DFT results

Se [P3121], Sb substituting for Se, 1 in 27 / DFT-PBEsol / length of lattice vector a 4.041 Å / unit cell dimension c 5.151 Å / average distance from the impurity site to the 2 nearest atoms 2.672 Å / per-atom volume change ΔV/V0 1.062 %
InGaSe2, sheet / DFT-PBEsol (remark: doubtful) / CBM depth below vacuum 4.43 eV